Within hybrid DFT (HSE06), GdPtAl4Ge2 in No. 166 is found to have a calculated band gap of 0.00 eV.

La2MnZnAs2O2 in No. 115 was studied in DFT (PBEsol), where its largest spin moment on one atom equals 3.527 μB, its magnetocrystalline anisotropy (positive for an easy axis) equals -0.019 meV/atom, its magnetocrystalline anisotropy per volume (positive for an easy axis) equals -0.166 MJ/m³, its orbital moment of the most magnetic element equals 0.026 μB and its hole mass (harmonic mean over directions) equals 0.958 m_e.

Within DFT (r2SCAN), Ga2B3N3P2 in No. 119 (under 6 GPa) (remark: doubtful: the cell's symmetry or starting geometry may have kept it from a lower structure) is found to have a density of states within about 0.2 eV of the Fermi level of 0.329 states/eV per atom.

Within r²SCAN+D3(BJ), 36H-carborundum (-2.25% (0001) biaxial strain) is found to have a calculated band gap of 2.07 eV. Experimentally, unstrained SiC (hexagonal, P63mc) has a band gap of 3.0 eV (300 K).